| crystal | space group | method | remark | zero-bias tunnelling resistance-area product R_0A [log₁₀ of Ω cm²] |
|---|---|---|---|---|
| HfSnO4 | Cmmm, no. 65 | Kwant, on bands from HSE06 with spin-orbit coupling | or more | 5 |
| PtIn6Ge2O9 | Fm-3m | Kwant, on bands from HSE06 with spin-orbit coupling | or more, for an indirect gap, without phonons | 5 |